Calculated properties

Task: estimate the BEEF-vdW on rev-vdW-DF2 geometries result for an ordered monolayer of the phosphonic acid C11H25O3P (R-PO(OH)2 → RPO3H* + ½ H2, R = undecyl) on clean tantalum (110) surface (packing density 3.72 molecules/nm², 2 per supercell) (remark: not checked against measurements).
Answer: reaction energy per molecule (from the uncoated surface and the gas, negative if favourable) -3.38 eV and work function of the uncoated surface 5.00 eV

Q: What does optB88-vdW on rev-vdW-DF2 geometries give for an ordered monolayer of the thiol C6H5F9S (R-SH → RS* + ½ H2, R = 1H,1H,2H,2H-perfluorohexyl) on bare RuAl(110) (2.66 molecules per nm², 1 per cell) (remark: not checked against measurements; r2SCAN+rVV10's magnetism here may be an artefact)?
A: The reaction energy per molecule (from the uncoated surface and the gas, negative if favourable) is -2.78 eV.

Q: What does optB88-vdW on rev-vdW-DF2 geometries give for an ordered monolayer of the carboxylic acid C19H38O2 (R-COOH → RCOO* + H*, R = octadecyl, H* on a surface anion) on wurtzite ZnO, clean (10-10) surface (packing density 2.98 molecules/nm², 1 per supercell) (remark: not checked against measurements)?
A: The reaction energy per molecule (from the uncoated surface and the gas, negative if favourable) is -4.41 eV.

Task: estimate the r²SCAN+rVV10 on rev-vdW-DF2 geometries result for an ordered monolayer of the sulfonic acid C12H26O3S (R-SO3H → RSO3* + H*, R = dodecyl, H* on a surface anion) on bare tetragonal SrTiO3(001), SrO-ended (packing density 3.3 molecules/nm², 1 per supercell) (remark: not checked against measurements).
Answer: reaction energy per molecule (from the uncoated surface and the gas, negative if favourable) -3.95 eV